DFT-LDA predicts that tetragonal HgNiPt4 (space group P4/mmm) has a softest optical mode frequency at q = 0 (negative if unstable) of 52.69 1/cm.